Simulation summary

Calculations on orthorhombic La4Al5Si3H4 (#25) (element: H) with r²SCAN yield a calculated band gap after complete H removal of 0.00 eV.